Calculations on interstitial Pt in 4H-SiC (P63mc) (in the lowest form on its migration path) with PBEsol (remark: a rival form or path lies close; not checked against measurements) yield a lowest principal elastic dipole moment at charge +2 and E_F = E_v (positive sign: defect expands the lattice) of 22.0 eV, a middle eigenvalue of the elastic dipole tensor, charge state +2, E_F at the valence band maximum (positive for lattice expansion) of 29.2 eV and a highest principal component of the elastic dipole tensor, P_max (charge state +2, Fermi level at the valence band maximum, positive for expansion of the host) of 45.3 eV.

With r²SCAN, we obtain for a Hf vacancy in zircon-type HfSiO4 (ground-state configuration in each charge state) (remark: not checked against measurements) a lowest principal elastic dipole moment at charge -2 and E_F = E_v (positive sign: defect expands the lattice) of 2.4 eV, a middle eigenvalue of the elastic dipole tensor, charge state -2, E_F at the valence band maximum (positive for lattice expansion) of 14.2 eV and a highest principal component of the elastic dipole tensor, P_max (charge state -2, Fermi level at the valence band maximum, positive for expansion of the host) of 15.4 eV.

Calculations on the Ge-vacancy pair (Ge_Si–V_Si) in C54 TiSi2 (Fddd) (lowest-energy structure on the migration pathway) with PBEsol (remark: a rival form or path lies close; not checked against measurements) yield a P_min, lowest principal value of the elastic dipole tensor P_ij (P > 0 for expansion) of -0.1 eV, a middle principal value of the elastic dipole tensor P_ij (positive = expands the crystal) of 0.5 eV and a largest principal value of the elastic dipole tensor (positive for lattice expansion) of 3.2 eV.

With DD-r2SCAN, we obtain for Ga-site Ti in CuAu-I ordered GaInAs2 (P-4m2) (ordered alloy, lowest-energy configuration for each charge state) (remark: not checked against measurements) a lowest eigenvalue of the elastic dipole tensor in charge state 0 (positive for lattice expansion) of 0.4 eV, a second-largest principal component of the elastic dipole tensor for charge state 0 (positive if the defect expands the lattice) of 3.0 eV and an elastic dipole tensor, max. principal value (q = 0, > 0 for expansion) of 3.0 eV.

Calculations on O at an interstitial site in Ta (Im-3m) (lowest-energy structure on the migration pathway) with PBEsol (remark: this method missed its lab check) yield a P_min, lowest principal value of the elastic dipole tensor P_ij (P > 0 for expansion) of 5.6 eV, a middle principal value of the elastic dipole tensor P_ij (positive = expands the crystal) of 5.6 eV and a largest principal value of the elastic dipole tensor (positive for lattice expansion) of 14.3 eV.

Calculations on Si-site Cu in zinc blende SiGe (ordered alloy, lowest-energy configuration for each charge state) with HSE06 (remark: the spin is unsure; not checked against measurements) yield a lowest principal elastic dipole moment at charge -1 and E_F = E_v (positive sign: defect expands the lattice) of -9.0 eV, a middle eigenvalue of the elastic dipole tensor, charge state -1, E_F at the valence band maximum (positive for lattice expansion) of 3.1 eV and a highest principal component of the elastic dipole tensor, P_max (charge state -1, Fermi level at the valence band maximum, positive for expansion of the host) of 3.1 eV.

With HSEsol, we obtain for the H-O pair (H_i–O_i) in alpha-quartz SiO2 (ground-state configuration in each charge state) (remark: the supercell may bias an open shell's anisotropy; not checked against measurements) a lowest eigenvalue of the elastic dipole tensor in charge state 0 (positive for lattice expansion) of 2.0 eV, a second-largest principal component of the elastic dipole tensor for charge state 0 (positive if the defect expands the lattice) of 4.0 eV and an elastic dipole tensor, max. principal value (q = 0, > 0 for expansion) of 5.7 eV.

Calculations on the Li-Sn pair (Li_Zn–Sn_Ga) in ZnGaInO4 (P2/m) (chemically ordered cations, lowest-energy relaxed structure in each charge state) with DD-r2SCAN (remark: the supercell may bias an open shell's anisotropy; not checked against measurements) yield a lowest principal elastic dipole moment at charge +1 and E_F = E_v (positive sign: defect expands the lattice) of 8.0 eV, a middle eigenvalue of the elastic dipole tensor, charge state +1, E_F at the valence band maximum (positive for lattice expansion) of 8.4 eV and a highest principal component of the elastic dipole tensor, P_max (charge state +1, Fermi level at the valence band maximum, positive for expansion of the host) of 11.8 eV.

With DD-r2SCAN, we obtain for the Zn-Li pair (Zn_Si–Li_i) in Si (ground-state configuration in each charge state) a lowest eigenvalue of the elastic dipole tensor in charge state 0 (positive for lattice expansion) of -0.4 eV, a second-largest principal component of the elastic dipole tensor for charge state 0 (positive if the defect expands the lattice) of 6.5 eV and an elastic dipole tensor, max. principal value (q = 0, > 0 for expansion) of 7.8 eV.

Calculations on Mn on Sn's site in rutile SnO2 (P42/mnm) (in its lowest form at each charge) with HSE06 (remark: the supercell may bias an open shell's anisotropy; not checked against measurements) yield a lowest principal elastic dipole moment at charge -1 and E_F = E_v (positive sign: defect expands the lattice) of -8.0 eV, a middle eigenvalue of the elastic dipole tensor, charge state -1, E_F at the valence band maximum (positive for lattice expansion) of -1.8 eV and a highest principal component of the elastic dipole tensor, P_max (charge state -1, Fermi level at the valence band maximum, positive for expansion of the host) of -0.6 eV.

With HSE06, we obtain for Si-site P in ZrSiO4 (I41/amd) (ground-state configuration in each charge state) (remark: not checked against measurements) a lowest principal elastic dipole moment at charge +1 and E_F = E_v (positive sign: defect expands the lattice) of -5.5 eV, a middle eigenvalue of the elastic dipole tensor, charge state +1, E_F at the valence band maximum (positive for lattice expansion) of -1.5 eV and a highest principal component of the elastic dipole tensor, P_max (charge state +1, Fermi level at the valence band maximum, positive for expansion of the host) of -1.5 eV.

Calculations on the B-N pair (B_Al–N_i) in AlN (ground-state configuration in each charge state) with r²SCAN (remark: not checked against measurements) yield a lowest principal elastic dipole moment at charge -1 and E_F = E_v (positive sign: defect expands the lattice) of -8.1 eV, a middle eigenvalue of the elastic dipole tensor, charge state -1, E_F at the valence band maximum (positive for lattice expansion) of -1.9 eV and a highest principal component of the elastic dipole tensor, P_max (charge state -1, Fermi level at the valence band maximum, positive for expansion of the host) of 14.1 eV.

Calculations on the F-Li pair (F_O–Li_Ga) in β-Ga2O3 (ground-state configuration in each charge state) with r²SCAN (remark: the supercell may bias an open shell's anisotropy; not checked against measurements) yield a lowest principal elastic dipole moment at charge +1 and E_F = E_v (positive sign: defect expands the lattice) of -2.8 eV, a middle eigenvalue of the elastic dipole tensor, charge state +1, E_F at the valence band maximum (positive for lattice expansion) of 2.9 eV and a highest principal component of the elastic dipole tensor, P_max (charge state +1, Fermi level at the valence band maximum, positive for expansion of the host) of 6.0 eV.

With PBEsol, we obtain for interstitial Co in HfZrO4 (Pc) (an ordered alloy, in the lowest form on its migration path) (remark: a rival form or path lies close; the supercell may bias an open shell's anisotropy; not checked against measurements) a lowest eigenvalue of the elastic dipole tensor in charge state 0 (positive for lattice expansion) of 9.1 eV, a second-largest principal component of the elastic dipole tensor for charge state 0 (positive if the defect expands the lattice) of 10.8 eV and an elastic dipole tensor, max. principal value (q = 0, > 0 for expansion) of 13.3 eV.

Calculations on O on C's site next to O on C's site in C (Fd-3m) (in its lowest form at each charge) with DD-r2SCAN (remark: the spin is unsure) yield a lowest eigenvalue of the elastic dipole tensor in charge state 0 (positive for lattice expansion) of -8.5 eV, a second-largest principal component of the elastic dipole tensor for charge state 0 (positive if the defect expands the lattice) of 18.7 eV and an elastic dipole tensor, max. principal value (q = 0, > 0 for expansion) of 42.8 eV.

Calculations on the Si-vacancy pair (Si_Zr–V_O) in monoclinic ZrO2 (ground-state configuration in each charge state) with DD-r2SCAN (remark: not checked against measurements) yield a lowest eigenvalue of the elastic dipole tensor in charge state 0 (positive for lattice expansion) of 0.3 eV, a second-largest principal component of the elastic dipole tensor for charge state 0 (positive if the defect expands the lattice) of 2.4 eV and an elastic dipole tensor, max. principal value (q = 0, > 0 for expansion) of 7.4 eV.

With HSE06, we obtain for the Cl-vacancy pair (Cl_O–V_O) in α-Al2O3 (R-3c) (ground-state configuration in each charge state) (remark: the supercell may bias an open shell's anisotropy; not checked against measurements) a lowest eigenvalue of the elastic dipole tensor in charge state 0 (positive for lattice expansion) of 16.3 eV, a second-largest principal component of the elastic dipole tensor for charge state 0 (positive if the defect expands the lattice) of 24.3 eV and an elastic dipole tensor, max. principal value (q = 0, > 0 for expansion) of 26.2 eV.

With PBEsol, we obtain for Sn on Ir's site next to a vacancy of Ir in fcc Ir (Fm-3m) (in the lowest form on its migration path) (remark: this method missed its lab check) a P_min, lowest principal value of the elastic dipole tensor P_ij (P > 0 for expansion) of -4.1 eV, a middle principal value of the elastic dipole tensor P_ij (positive = expands the crystal) of 0.1 eV and a largest principal value of the elastic dipole tensor (positive for lattice expansion) of 1.1 eV.

With PBEsol, we obtain for Zn on Co's site in hcp Co (P63/mmc) (remark: the same calculation in RPBE missed its lab check) a P_min, lowest principal value of the elastic dipole tensor P_ij (P > 0 for expansion) of 2.8 eV, a middle principal value of the elastic dipole tensor P_ij (positive = expands the crystal) of 2.8 eV and a largest principal value of the elastic dipole tensor (positive for lattice expansion) of 3.2 eV.

Calculations on Ga on the N site in GaN (ground-state configuration in each charge state) with DD-r2SCAN (remark: not checked against measurements) yield a lowest principal elastic dipole moment at charge -1 and E_F = E_v (positive sign: defect expands the lattice) of 18.3 eV, a middle eigenvalue of the elastic dipole tensor, charge state -1, E_F at the valence band maximum (positive for lattice expansion) of 26.5 eV and a highest principal component of the elastic dipole tensor, P_max (charge state -1, Fermi level at the valence band maximum, positive for expansion of the host) of 31.3 eV.

Calculations on Hf-site Ti in o-HfO2 (Pca21) (ground-state configuration in each charge state) with DD-r2SCAN (remark: not checked against measurements) yield a lowest eigenvalue of the elastic dipole tensor in charge state 0 (positive for lattice expansion) of -8.5 eV, a second-largest principal component of the elastic dipole tensor for charge state 0 (positive if the defect expands the lattice) of -6.2 eV and an elastic dipole tensor, max. principal value (q = 0, > 0 for expansion) of -3.7 eV.

With DD-r2SCAN, we obtain for the N-vacancy pair (N_O–V_O) in cubic Y2O3 (Ia-3) (ground-state configuration in each charge state) (remark: the supercell may bias an open shell's anisotropy; not checked against measurements) a lowest eigenvalue of the elastic dipole tensor in charge state 0 (positive for lattice expansion) of 1.6 eV, a second-largest principal component of the elastic dipole tensor for charge state 0 (positive if the defect expands the lattice) of 3.0 eV and an elastic dipole tensor, max. principal value (q = 0, > 0 for expansion) of 6.1 eV.

Calculations on Mg at an interstitial site in anatase TiO2 (lowest-energy structure on the migration pathway) with r²SCAN (remark: not checked against measurements) yield a lowest principal elastic dipole moment at charge +2 and E_F = E_v (positive sign: defect expands the lattice) of 5.9 eV, a middle eigenvalue of the elastic dipole tensor, charge state +2, E_F at the valence band maximum (positive for lattice expansion) of 9.7 eV and a highest principal component of the elastic dipole tensor, P_max (charge state +2, Fermi level at the valence band maximum, positive for expansion of the host) of 18.0 eV.

With r²SCAN, we obtain for Si-site Cd in β-Si3N4 (ground-state configuration in each charge state) (remark: the supercell may bias an open shell's anisotropy; not checked against measurements) a lowest principal elastic dipole moment at charge -1 and E_F = E_v (positive sign: defect expands the lattice) of 19.2 eV, a middle eigenvalue of the elastic dipole tensor, charge state -1, E_F at the valence band maximum (positive for lattice expansion) of 25.2 eV and a highest principal component of the elastic dipole tensor, P_max (charge state -1, Fermi level at the valence band maximum, positive for expansion of the host) of 30.3 eV.

With DD-r2SCAN, we obtain for B-site Si in BN (F-43m) (ground-state configuration in each charge state) (remark: not checked against measurements) a lowest principal elastic dipole moment at charge -1 and E_F = E_v (positive sign: defect expands the lattice) of 15.8 eV, a middle eigenvalue of the elastic dipole tensor, charge state -1, E_F at the valence band maximum (positive for lattice expansion) of 29.7 eV and a highest principal component of the elastic dipole tensor, P_max (charge state -1, Fermi level at the valence band maximum, positive for expansion of the host) of 33.9 eV.

With RPBE, we obtain for the Nb–vacancy pair (Nb_Ru–V_Ru) in Ru (lowest-energy structure on the migration pathway) (remark: a rival form or path lies close; the same calculation in PBEsol missed its lab check) a P_min, lowest principal value of the elastic dipole tensor P_ij (P > 0 for expansion) of -2.7 eV, a middle principal value of the elastic dipole tensor P_ij (positive = expands the crystal) of -0.9 eV and a largest principal value of the elastic dipole tensor (positive for lattice expansion) of 2.5 eV.

Calculations on the Ru–vacancy pair (Ru_Mo–V_Mo) in Mo (lowest-energy structure on the migration pathway) with RPBE (remark: a rival form or path lies close; the same calculation in PBEsol missed its lab check) yield a P_min, lowest principal value of the elastic dipole tensor P_ij (P > 0 for expansion) of -12.1 eV, a middle principal value of the elastic dipole tensor P_ij (positive = expands the crystal) of -11.5 eV and a largest principal value of the elastic dipole tensor (positive for lattice expansion) of -11.5 eV.

Calculations on the F-H pair (F_O–H_i) in MgO (ground-state configuration in each charge state) with HSE06 (remark: the pair may not be bound; not checked against measurements) yield a lowest principal elastic dipole moment at charge +2 and E_F = E_v (positive sign: defect expands the lattice) of 5.1 eV, a middle eigenvalue of the elastic dipole tensor, charge state +2, E_F at the valence band maximum (positive for lattice expansion) of 10.4 eV and a highest principal component of the elastic dipole tensor, P_max (charge state +2, Fermi level at the valence band maximum, positive for expansion of the host) of 10.6 eV.

With r²SCAN, we obtain for Ge on Al's site in theta-CuAl2 (I4/mcm) (remark: not checked against measurements) a P_min, lowest principal value of the elastic dipole tensor P_ij (P > 0 for expansion) of 0.1 eV, a middle principal value of the elastic dipole tensor P_ij (positive = expands the crystal) of 0.1 eV and a largest principal value of the elastic dipole tensor (positive for lattice expansion) of 2.8 eV.

With r²SCAN, we obtain for the Ag–vacancy pair (Ag_Au–V_Au) in Au (lowest-energy structure on the migration pathway) (remark: a rival form or path lies close; the same calculation in PBEsol missed its lab check) a P_min, lowest principal value of the elastic dipole tensor P_ij (P > 0 for expansion) of -7.9 eV, a middle principal value of the elastic dipole tensor P_ij (positive = expands the crystal) of -7.9 eV and a largest principal value of the elastic dipole tensor (positive for lattice expansion) of -7.8 eV.

Calculations on the vacancy-H pair (V_Ca–H_i) in alpha-CaF2 (ground-state configuration in each charge state) with HSE06 (remark: not checked against measurements) yield a lowest principal elastic dipole moment at charge -1 and E_F = E_v (positive sign: defect expands the lattice) of 3.6 eV, a middle eigenvalue of the elastic dipole tensor, charge state -1, E_F at the valence band maximum (positive for lattice expansion) of 6.3 eV and a highest principal component of the elastic dipole tensor, P_max (charge state -1, Fermi level at the valence band maximum, positive for expansion of the host) of 6.7 eV.